First-principles data

| compound | symmetry | theory | V/N [Å3/atom] |
|---|---|---|---|
| hexagonal Ni3Ga2Ge | P63/mmc | r²SCAN | 13.8 |
| tetragonal Pb2Sc5Zr2N6 | I4/mmm | r2SCAN+rVV10 | 15.3 |
| tetragonal CoAl5 | I4/mcm | r²SCAN | 15.3 |
| Rb2Li3CuSeS2 | C2/m | rev-vdW-DF2 | 20.8 |
| trigonal GaGeSb | P-3m1 | r2SCAN+rVV10 | 26.6 |
| monoclinic ScRh5In4 | C2/m | r²SCAN | 16.4 |
| Cs3SbO | P-4m2 | r²SCAN | 40.8 |
| tetragonal Ti2Fe4AlSb | P4/mmm | r²SCAN | 12.6 |
| orthorhombic Fe2MnGe | Cmcm | r²SCAN | 12.7 |
| tetragonal RbNaAgSbSe4 | I-4 | r2SCAN+rVV10 | 29.9 |
| trigonal InGaSe3 | P3m1 | r2SCAN+rVV10 | 25.3 |
| monoclinic HoTaO4 (holmium orthotantalate) | C2/c | r²SCAN | 12.1 |
| triclinic AgHgCd2InTeS4 | P1 | r2SCAN+rVV10 | 26.4 |
| Mo3Ge2N2 | Pbcm | r²SCAN | 13.0 |
| orthorhombic K3Fe6Co18GeP14 | Cmm2 | r²SCAN | 13.8 |
| tetragonal Bi3O2SeSI | P4nc | r2SCAN+rVV10 | 24.0 |
| Hf3Sn2C2 | P-3m1 | r²SCAN | 17.3 |
| tetragonal Ti3NbTc4 | I4/mmm | r²SCAN | 15.1 |
| monoclinic Mn2Co2Al7 | C2/m | r²SCAN | 13.6 |
| monoclinic Ba2NiGe2 | C2/m | r²SCAN | 27.1 |
| Zr16Au17In15 | I-43m | r²SCAN | 22.5 |
| triclinic (H3O)Ti2O3(HF)F3·2H2O | P-1 | r2SCAN+rVV10 | 9.3 |
| Mg3Sc(AsO4)(SO4)3 | P-4m2 | r²SCAN | 10.6 |
| monoclinic NaLiCu2Si4O12 | C2/m | r2SCAN+U | 11.3 |
| orthorhombic Ba24Zr3RuO31S | Pmm2 | r²SCAN | 20.9 |
| Ni2ScTe4 | P-3m1 | r2SCAN+rVV10 | 22.0 |
| ZnSiN2 | P-42c | HSE | 10.2 |
| rhombohedral La4N3F | R-3m | r²SCAN | 18.4 |
| hexagonal Au2Ta4N3 | P63/mmc | GGA-PBEsol | 12.9 |
| CuZn2RhO4 | P-3m1 | HSE | 11.8 |
| tetragonal SnGe2O6 | P42/mnm | HSE | 10.2 |
| trigonal Cs2PbW3O12 | P-3c1 | r²SCAN | 22.8 |